gas-phase reaction RuCp2 + SiF(OSiH3)3 → RuCpF + Si(OSiH3)3(cyclo[CHCHCHCHCH]), second reactant: a molecular model of a fluoride; surface modeled: silica by ωB97X-D3(BJ) → singlet TS entropy with respect to the isolated reactants (step 1 of 2, 298 K, 1 bar) -208.6 J/(mol K), zero-point vibrational energy (ZPVE) of the transition state relative to the separated reactants for singlet step 1 of 2 1.0 kJ mol⁻¹